Simulation summary

RPBE-D3//r2SCAN+rVV10 gives InMe3 adsorbed on fluorinated monoclinic ZrO2(001), with 7.5 bridging F per nm² (molecular adsorption, coverage 0.93 nm⁻²) (remark: not checked against measurements) an E_ads (negative for stable adsorption) of -0.68 eV.

ωB97M-V/C-PCM//B3LYP-D4 predicts that the aqueous cleavage of the Hf-O bond of Hf(OSiH3)2(OH)-OSiH3 (a cluster model of a silicate of Hf) by F⁻ (3 further explicit waters, etchant at 1 mol/L, a path on which the metal first binds the new group) (remark: this method missed its lab check; the metal has fewer neighbors than in many solids, so may react far more easily than its film; the metal may hold too few waters; ωB97M-V's barriers on metals are below measured ones; forms with a further bridge, which can be much lower, were left out) has a ΔG‡ at 25 °C (maximum rise in G from the reactants or any prior minimum) of 76.6 kJ/mol and a log₁₀(k_TST/s⁻¹) per bond (25 °C, [etchant] = 1 M) of -0.6.

PBEsol gives diffusion of the pair of substitutional W and a vacancy on Si sites in bulk MnP-type NiSi (remark: not checked against measurements) an energy barrier for migration of 1.37 eV.

r2SCAN+rVV10 gives the etch step (*O)2Si(OH)2 + HF(g) + NH3(g) → (*O)SiF(OH)2 + *OH + NH3(g) (HF breaking the Si-O back bond, with NH3 as the proton's relay) on α-quartz SiO₂(0001) with a geminal silanol density of 9.7 × 10^14 OH/cm² (in-plane supercell area: 1.44 nm2) a zero-point energy contribution to the activation energy from the adsorbed state of 0.07 eV.

r2SCAN molecular dynamics predicts that the recoil ejection of HfCl from the surface of rearranged form of bare monoclinic HfO2(001), then modified (added HCl: 0.9 per nm²) (Hf at z_top − 1.97 Å (z_top = highest atom), HfCl kicked as one unit along the outward normal with its shared ligands, bonded to the surface via 5 Hf-O and 1 Cl-Hf, A = 1.06 nm², T = 0 K, 18.75 eV recoil, single trajectory, fragment = kicked atoms + ligands that went with them − any that came off) has a fragment magnetic moment from atomic-sphere integration, t = 13.3 fs of 0.00 μB, a fragment magnetic moment from atomic-sphere integration, t = 26.8 fs of 0.00 μB, a fragment magnetic moment from atomic-sphere integration, t = 40.3 fs of 0.00 μB, a fragment magnetic moment from atomic-sphere integration, t = 55.3 fs of 0.00 μB, a fragment magnetic moment from atomic-sphere integration, t = 71.8 fs of 0.00 μB and a fragment magnetic moment from atomic-sphere integration, t = 91.3 fs of 0.00 μB.

r2SCAN on r2SCAN+rVV10 geometries gives a surface Si atom (bonded to Cl and 2 Si, and to B of the adsorbate; 1.9 Å below the adsorbate-free surface's top heavy atom) beside reacted BH3 (inserted into a surface Si-Si bond) on Si(100)-(2×1), with one Cl on each dimer atom (coverage 0.85 per nm²) (remark: other products may be lower) a Bader effective charge of silicon in the ground state of 1.24 e and a QTAIM charge of Si in the presence of the core hole, including the hole's charge of -0.43 e.

HSE06 gives a Si dangling bond (backed by two N and one O) with an added NH₂ near the Si₄O₅N₂/Si(001) interface (4.1 Å into the a-Si₄O₅N₂ from interface 1) (remark: one site in one model; shallow levels aren't counted; a lower structure may be missing; the passivant also bonds to other atoms) an equilibrium charge state for any Fermi level position in the Si gap of 0.00 e.

rev-vdW-DF2 gives an ordered monolayer of the phosphonic acid C11H25O3P (R-PO(OH)2 → RPO3H* + H*, R = undecyl, H* on a surface anion) on clean AlN(101̄0) (2-molecule cell, 4.32 molecules/nm²) (remark: this kind of calculation missed its lab check; such tilts were far too large; protons moved, so the layer isn't quite the equation's product; the molecules pull a cation off the surface, and may etch it) a mean tilt angle θ of the tails relative to the surface normal of 39 degrees.

HSE06 predicts that extra O atom at an interstitial site near the amorphous HfO₂/amorphous InGaZnO₄ interface (InGaZnO₄ (amorphous), 5.9 Å in from interface 2, first coordination shell 1 In + 1 O + 1 Zn at defect charge 0 vs. 1 Ga + 1 In + 1 Zn at -2) (remark: one site in one model) has a total spin magnetization in charge state 0 of 0.00 μB, a shortest bond distance from the O atom, to a neighboring O, charge state 0 of 1.431 Å and an IAO charge of the O atom, charge state 0 of -0.58 e.

HISS gives a defect pair of a monovacancy and the H interstitial in C (carbon) [Fd3̄m] (N↑ − N↓ equivalent to 2 μB at q = -1 and 1 μB at q = -2) (remark: such values missed their lab check) a vertical luminescence energy for conduction-band electron capture, initial defect charge -1 of 0.96 eV, a vertical optical ionization energy, electron to the conduction band, initial charge state -2 of 1.24 eV, a vertical optical emission energy, defect to valence band, charge -2 before capture of 4.78 eV and an optical ionization energy (vertical) for hole detrapping from charge -1 of 5.06 eV.

HSE06 on r2SCAN geometries predicts that an ordered alloy with P on 1 of 8 As sites in GaAs (gallium arsenide) [F4̄3m] (neutral Ga₈As₇P supercell, space group F4̄3m, (111)[112̄] shear, all other stress components relaxed) (remark: on a coarse k-mesh that may miss the band edges) has a band gap at the r2SCAN peak stress (highest occupied to lowest unoccupied level, zero if the solute adds carriers) of 0.00 eV.

r2SCAN+rVV10//rev-vdW-DF2 gives the dissociation of adsorbed (CH₃)₂NNH₂ into adsorbed CH₃N(CH₂)NH₂ and H on NH-precovered Rh(111) (7.9 NH per nm²) (periodic surface cell of 1.01 square nanometres) (remark: the same calculation in rev-vdW-DF2 missed its lab check on clean surfaces' barriers; the barrier may be too high, as the path starts above the reactants' lowest state; the slab's lower magnetic state isn't used; it binds differently on the clean surface) a transition-state energy relative to that on the clean surface, both referenced to the gas phase of 1.79 eV.

collision-limit rate theory on PW6B95-D3(BJ)//ωB97X-D3(BJ) predicts that the protonolysis reaction Al(OH)₂Cl(g) + H₂O(g) → Al(OH)₃(g) + HCl(g) (remark: the same calculation in ωB97M-V missed its lab check on rates; no saddle was found, and the real rate may be far lower) has a log10 of an upper bound on the high-pressure-limit rate coefficient in cm³ molecule⁻¹ s⁻¹ at 100 °C of -13.2, a log10 of an upper bound on the high-pressure-limit rate coefficient in cm³ molecule⁻¹ s⁻¹ at 200 °C of -12.5, a log10 of an upper bound on the high-pressure-limit rate coefficient in cm³ molecule⁻¹ s⁻¹ at 300 °C of -12.0 and a log10 of an upper bound on the high-pressure-limit rate coefficient in cm³ molecule⁻¹ s⁻¹ at 400 °C of -11.7.

harmonic transition-state theory on RPBE//rev-vdW-DF2 predicts that the reaction SiH3Cl* → SiH2Cl* + H* on Ru/Si-terminated CsCl-type RuSi(110) precovered with 7.2 Cl per nm² (0.97 nm² cell) (remark: the layer rearranges into a higher form than its reference, and a lower one may exist; the surface itself rearranges; the reactant is unbound in this method, so this means little) has a lg(k_fwd/s⁻¹) at 200 °C of 9.9, a lg(k_fwd/s⁻¹) at 300 °C of 10.4 and a lg(k_fwd/s⁻¹) at 400 °C of 10.8.

r2SCAN + Kubo-Greenwood on PBEsol geometries predicts that amorphous Al3V (melt-quenched, begun with parallel moments, atoms at rest) (remark: the same calculation in PBEsol missed its lab check on glasses; some moments ended antiparallel, which may not be the lowest order; this functional tends to overestimate metals' moments; a learned potential made the glass) has a spin-up residual resistivity, up being parallel to the initial moments of 390 μΩ cm and a single-channel residual resistivity for spin opposite to the starting moments of 340 μΩ cm.

r²SCAN gives Pd substituting for Cd in zinc-blende cadmium telluride [F4̄3m] (N↑ − N↓ equivalent to 3 μB at q = +1 and 2 μB at q = 0) (remark: such energies were too low in their lab check) a vertical luminescence energy for conduction-band electron capture, initial defect charge +1 of 0.89 eV and an optical ionization energy (vertical) for hole detrapping from charge +1 of 0.29 eV.

HSE06 on r2SCAN geometries gives an In atom (bonded to 6 O; 3.69 Å from the defect) at an O vacancy with one H 2.6 Å away (charge -1; as H on metal; the missing O was bonded to 1 In, 1 Ga and 1 Zn; the metals nearest to the vacant site are In at 1.5 Å, Ga at 1.6 Å, Ga at 2.6 Å, Ga at 3.5 Å and Ga at 3.6 Å) in amorphous InGaZnO4 (remark: such values missed their lab check, which had only other elements; a learned potential made the glass; the structure isn't a minimum in HSE06; metals trap two of the electrons, and in HSE06 such forms are almost never as stable as charge +1) a ¹¹⁵In C_Q of -113 MHz.

rev-vdW-DF2 gives the decomposition of surface-bound HCOOH to surface-bound HCOO and H on Ru(0001) with 11.8 coadsorbed F atoms per nm² (periodic surface cell of 1.02 square nanometres) (remark: not checked against measurements) an energy change of the surface reaction, each species adsorbed on its own of 0.99 eV.

HISS gives an O vacancy occupied by a single H atom in a-SnO₂ (remark: a learned potential made the glass; not checked against measurements; some of its traps are shallow in r2SCAN, and may ionise in a larger cell; at some sites another trap is over 1 eV lower) a site-to-site standard deviation of the +1/-1 thermodynamic transition level of 0.48 eV and a standard deviation of the (+1/-1) charge transition level over sites, after any downhill hop in each charge state of 0.55 eV.

r2SCAN ΔSCF on r2SCAN+rVV10 geometries gives an F atom (bonded to W, and to Ga of the surface; F-W 2.17 Å, F-surface Ga 1.92 Å) of intact adsorbed WF6 on pristine GaN(101̄0) (surface coverage 1.01 nm⁻²) (remark: not checked against measurements; partly dissociated, with a bond stretched by over 18%) a F 1s binding energy shift relative to F bonded to W in gas-phase WF₆ of -3.37 eV, an initial-state contribution to the fluorine 1s chemical shift from fluorine bonded to tungsten in WF₆ vapour of -1.73 eV and a screening contribution to the F 1s binding energy shift with respect to F bound to W in gaseous WF₆ of -1.64 eV.

PBEsol ΔSCF on r2SCAN+rVV10 geometries gives a surface Ge atom (bonded to 3 Ge, and to Cl of the adsorbate; 0.4 Å below the adsorbate-free surface's top heavy atom) beside reacted GeCl4 (split into Cl2Ge (on Ge) and 2 × Cl (on Ge)) on p(2×2) asymmetric-dimer reconstruction of clean Ge(100) (surface coverage 0.78 nm⁻²) (remark: its lab check passed, but had no case like this; a 3p hole stands in for the 3d one; other products may be lower) an E_B(Ge 3d5/2) (adsorbate-free surface E_vac = 0, calibrated to one experimental line) of 34.03 eV and a ΔBE(Ge 3d5/2) vs. the substrate peak of 0.21 eV.

DLPNO-CCSD(T)/CBS//B3LYP-D4 plus ωB97M-V/SMD solvation gives aqueous-phase Si–Cl bond breaking induced by the HF₂⁻ ion in Si(SiH₃)₃–Cl (model cluster for halogen-etched silicon) (extra explicit waters: 2, etchant: 1 M, mechanism: associative) (remark: this method missed its lab check) a ΔG_RC relative to isolated reactants (T = 25 °C) of 22.5 kJ/mol, a ΔG(INT) vs. separated reactants (adduct, 25 °C) of -4.8 kJ/mol and a Gibbs energy ΔG of the post-reactive complex relative to the reactants at infinite separation (25 °C) of -19.0 kJ/mol.

optB86b-vdW on r2SCAN geometries predicts that vacancy-mediated migration of Pd in ZrN (zirconium nitride) [Fm3̄m] (at a N lattice site with a paired N vacancy, rich limits bounded by the pure elements or by spontaneously forming vacancies, no competing compounds included) (remark: the same calculation in r2SCAN missed its lab check; diffusion in real samples may be far faster) has an activation energy for diffusion including vacancy formation in the zirconium-rich limit of 3.38 eV and an activation energy for diffusion including vacancy formation in the nitrogen-rich limit of 6.20 eV.

binary-encounter-Bethe (BEB) theory on G0W0 levels//ωB97X-D3(BJ) predicts that gaseous GaCl3(NHMe2) (name: trichloro(dimethylamine)gallium) (remark: not checked against measurements) has a peak position of the electron-impact ionization cross section of 73 eV.

rev-vdW-DF2 predicts that Ga_Si in ScSi(010) (Sc-terminated, site depth 5.4 Å) (in the c < a < b setting) (remark: this method missed its lab check on pure metals) has a ΔE_sub (Ga from GaH₃(g) − 3/2 H₂(g), Si to Si(s)) of -1.09 eV.

r2SCAN+rVV10 predicts that the reaction Si-O + HCl → Si-Cl + H-O of one molecule with one Si-O bond in amorphous SiOCN (hydrogen content 11 at.%, cell composition Si₄₀O₄₀N₁₈C₁₀H₁₄) (single typical site: bond length 1.6 Å, Si under attack with 4 O neighbors, departing O with 2 Si neighbors and a bond angle of 142°) (remark: barely checked against measurements; the glass is a bond-switching model; probably about 0.2 eV too low, to judge by coupled cluster on molecules; the attacked bond doesn't fully break) has a transition-state energy relative to the gas-phase molecule and pristine glass of 1.57 eV and an E_TS − E(lowest state of the molecule beside the bond) of 1.78 eV.

r2SCAN with HSE06 band edges predicts that Ni on Zn's site in zinc-blende ZnS [F-43m] (with the pure elements as reservoirs) (remark: not checked against measurements) has a formation energy for E_F in the middle of the band gap of 1.42 eV and a ground-state defect charge for E_F − E_V = E_g/2 of 0.00 e.

r2SCAN-D4//ωB97X-D3(BJ) gives the protonolysis reaction CuI(g) + H₂O₂(g) → Cu(OOH)(g) + HI(g) (remark: the same calculation in ωB97M-V missed its lab check on transition metals' reaction enthalpies) a 298 K reaction enthalpy of 138.6 kJ/mol.

r2SCAN on r2SCAN+rVV10 geometries predicts that one H2 molecule in amorphous Si4O5N2 (at one cell's bottleneck, in a ring of 7 Si, 4 N and 3 O atoms, centred 2.22 Å from the nearest atom of the undisturbed glass, closest contact H to O 2.25 Å) (remark: not checked against measurements; a learned potential made the glass) has a bottleneck energy of the easiest permeation path through the glass, relative to the permeant in vacuum of 0.34 eV and a diffusion energy barrier ΔE_diff (top of the easiest pathway through the glass, with the lowest-energy site as zero) of 0.36 eV.

PBEsol on HSE06 geometries predicts that a defect pair of Ti substituting for Hf and the H interstitial in HfZrO₄ (HZO) [Pc] (polar orthorhombic phase, Hf and Zr in alternate (001) planes, charge -3, spin 1, about C1 symmetry, nucleus: Hf with 7 O at 2.04 to 2.28 Å, 3.53 Å from the atom with the most spin) (remark: hardly checked against measurements for such a metal; the isotropic part lacks core polarization) has an A_iso(¹⁷⁷Hf) of 2.38 MHz and a ¹⁷⁷Hf dipolar HFC A_dip (A∥ = A_iso + 2A_dip) of 0.16 MHz.

rev-vdW-DF2//r2SCAN+rVV10 gives the reaction Ti(NMe2)3* → Ti(NMe2)2* + NMe2* (further dissociation; following Ti(NMe2)4 → Ti(NMe2)3* + NMe2*; the grafted Ti is bonded to four Mo of the surface) on clean Mo(110) (1.12 nm² simulation cell) (remark: not checked against measurements) a reaction energy, E(products) − E(reactants) of 0.38 eV.

HSE06 gives a Si dangling bond (backed by three Si) with added S near the interface of SiO2 on Si0.75Ge0.25(001) strained to Si (distance from interface 2 into the Si₀.₇₅Ge₀.₂₅: 0.8 Å) (remark: one site in one model; one charge is only metastable; a lower structure may be missing; the passivant also bonds to other atoms; the defect moves or rebonds away from this site; a nearby site is lower; its depth differs with its charge; this method missed its lab check) a (0/-1) charge transition level above the VBM of Si₀.₇₅Ge₀.₂₅ of 1.26 eV.